Computed values

crystal; space group; system; theory; remark; surface energy [J m-2]
KNaLaNbO5; P4/nmm, No. 129; (1 0 0) face, film thickness 8.6 Å; hybrid DFT (HSE06); -; 0.78
SnS; P4/nmm; (001) surface, 11.8 Å film; DFT (r2SCAN); -; 0.06
Tb2B2C3; Cmmm, No. 65; (1 0 0) face, film thickness 6.6 Å; PET-OMat-S (machine-learned potential); -; 1.22
HgZnS2; Cm, No. 8; (0 1 0) face, film thickness 9.8 Å; Stillinger-Weber (force field); -; 0.89
V4N2PAs; P-6m2, No. 187; (11-20) face, film thickness 6.0 Å; optB88-vdW; doubtful: it includes the strain energy of another functional's geometry; 1.84
NiCu; R-3m, No. 166; (10-11) face, film thickness 8.5 Å; DFT (PBEsol); -; 2.21
Y3RhPd2InSn2; Amm2, No. 38; (1 1 0) face, film thickness 7.1 Å; vdW-DF3-opt2; doubtful: it includes the strain energy of another functional's geometry; 1.50
iron(II) tantalate; C2/m, No. 12; (0 1 0) face, film thickness 7.5 Å; DFT (PBEsol); -; 0.87
Pb3S2Te; C2/c, No. 15; (0 1 0) face, film thickness 19.5 Å; DFT (PBEsol); -; 0.36
VPd11; Cmmm; (010) surface, 5.8 Å film; hybrid DFT (HSE06); doubtful: it includes the strain energy of another functional's geometry; 1.46
LaNiIn; P-62m, No. 189; (10-10) face, film thickness 6.4 Å; GAM; doubtful: it includes the strain energy of another functional's geometry; 1.06
Ni3CuAl2; P4/mmm, No. 123; (1 1 0) face, film thickness 4.1 Å; DFT (PBEsol); -; 1.85
Co3Ni2; R-3m, No. 166; (11-20) face, film thickness 7.3 Å; DFT (PBEsol); -; 2.84
Ti2CoCu; Fm-3m; (110) surface, 6.3 Å film; vdW-DF3-opt2; doubtful: it includes the strain energy of another functional's geometry; 1.95
Y4CuIn; P2_1/m, No. 11; (0 1 0) face, film thickness 3.5 Å; DFT (LDA); doubtful: it includes the strain energy of another functional's geometry; 1.40
dititanium carbide; Pnma, No. 62; (1 0 0) face, film thickness 14.9 Å; hybrid DFT (HSE06); doubtful: it includes the strain energy of another functional's geometry; 2.88